Simulation summary

monoclinic Ca<sub>4</sub>GeN<sub>4</sub> (P2<sub>1</sub>/c); DFT-r2SCAN; electron band mass: 0.41 m_0
Y2HgO4 (C2/m); DFT-r2SCAN; electron DOS mass m<sub>de</sub>: 1.5 m_0; 300 K effective density of conduction-band states N<sub>C</sub>: 4.8e+19 per cm³; ΔE to next CB: 1.51 eV; hole effective mass m<sub>h</sub>*: 3.2 m_0; valence-band density-of-states effective mass: 6.7 m_0; hole effective density of states (Nv) at room temperature: 4.4e+20 per cm³
Ce2CuIn8 (#123); DFT-r2SCAN; maximum integrated spin magnetization within an atomic sphere: 0.97 μ_B
monoclinic RbN<sub>2</sub>H<sub>6</sub>Te (C2/c); r2SCAN+rVV10; N(E<sub>F</sub>) with SOC: 0.011 per eV per atom